DFT results

Within r²SCAN+rVV10 with dielectric-dependent hybrid r²SCAN band edges, a film of cubic AgI(110) on tetragonal HgCdTe2(100) [zincblende (110)], lattice match 4 (remark: this method missed its lab check) is found to have a valence band step from the substrate to the film of -0.62 eV and a conduction band step from the substrate to the film of 1.84 eV. Within r²SCAN+rVV10, Rh(111) on a La-ended La2SiO5(010) (X1 oxyorthosilicate structure) substrate is found to have a film–substrate separation of 2.19 Å. SrZrO3/SrSnO3 on SrSnO3(001) was studied in a dielectric-dependent hybrid + spin-orbit coupling (remark: this method failed a lab check: barrier for electrons), where its conduction band step from the first layer to the second layer equals -1.726 eV. a film of InSe(0001) (P-6m2) on monoclinic As2Te3(100) was studied in r²SCAN+rVV10 with HSE06 band edges, where its valence band step from the substrate to the film equals -0.69 eV and its conduction band step from the substrate to the film equals -0.26 eV. the interface of GaAs0.125Sb0.875 with AlAs0.125Sb0.875 grown on AlAs0.125Sb0.875(001) was studied in HSE06 + spin-orbit coupling, where its conduction band step from the first layer to the second layer equals 0.572 eV, its valence band step from the second layer to the first layer equals 0.491 eV, its theoretical bandgap of the first layer equals 0.455 eV and its theoretical bandgap of the second layer equals 1.518 eV. a SnS2/HfNI heterobilayer was studied in r²SCAN+rVV10, where its binding energy Eb equals 13.87 meV/Å², its interfacial distance equals 3.591 Å and its interfacial dipole step ΔV equals 0.057 eV. a film of largely disordered CdRe on a-Al2O3, interfacial oxygen 4.5 nm⁻² was studied in r²SCAN with HSE06 band edges (remark: a learned potential made the glass; doubtful), where its EF − Ev at the interface equals 3.583 eV. F-43m InAs(110) on P-4m2 InGaSb2(100) [zincblende (110)] was studied in r²SCAN+rVV10 with dielectric-dependent hybrid r²SCAN band edges (remark: not checked against measurements), where its valence band step from the substrate to the film equals -0.67 eV and its conduction band step from the substrate to the film equals -0.44 eV. Within r²SCAN with HSE06 band edges, CuSe2 on 6H-SiC(000-1) (remark: this method failed its lab check) is found to have an Ec − EF at the interface of 1.58 eV and an EF − Ev at the interface of 1.33 eV. Within r2SCAN, Ni5Ga3 deposited on GaN(000-1) is found to have an areal energy density of the interface of 1.62 J/m^2. Within r²SCAN+rVV10, trigonal BaSb2O6(10-11) covered by cubic Pd(111) is found to have a shortest interatomic distance across the interface of 2.05 Å and an interface dipole barrier of 0.01 eV. cubic AgI(110) covered by cubic Rh(110) was studied in r²SCAN+rVV10 (remark: this method failed a lab check: work of separation), where its work of separation equals 1.78 J/m^2.